DFT results

tetragonal Ga4IrRh in I4_1/amd by r2SCAN meta-GGA => volume-normalized absorption cross section of a small nanosphere in water (400–700 nm) 24 μm²/μm³, volume-normalized absorption cross section of a small nanosphere in water (700–1350 nm) 2.8 μm²/μm³